Calculated properties

We ran PBEsol on PbGe$_{4}$SiN$_{8}$ (space group #82) (remark: doubtful) and found that its static relative permittivity is 15.8. We ran vdW-DF-cx on Cd$_{2}$Zn$_{4}$NiRe (space group #123) and found that its density of states N(E) averaged over approximately E$_{F}$ ± 0.2 eV is 0.402 states/eV per atom. When Hf2Zr4RuSn2 (space group Amm2) is calculated with rVV10, the density of states N(E) averaged over approximately E$_{F}$ ± 0.2 eV is 1.037 states/eV per atom. When GaSc$_{2}$YN$_{4}$ (space group #1) (P1 site ordering, fraction of unlike pairs = 54%) is calculated with r2SCAN, the cell volume per atom is 11.9 Å^3/atom.